First-principles data

- Bi3SbTe6 [Cm], sheet, 1 layer: PBE0@PBE calculated min. direct gap 2.156 eV